According to PBEsol, CaAl2Se4 (space group Cccm) has an E_f of -1.2 eV atom⁻¹.

At the PBEsol level, GeSi7C8 (space group P-4m2) shows an E_f of -0.2 eV atom⁻¹.

According to LDA, Ta4PdPt5 (space group Amm2) (remark: doubtful: it includes the strain energy of another functional's geometry) has an E_f of -0.6 eV atom⁻¹.

At the PET-OMat-S (machine-learned potential) level, rhombohedral Mg2NiAu3 (space group R-3m) shows an E_f of -0.3 eV atom⁻¹.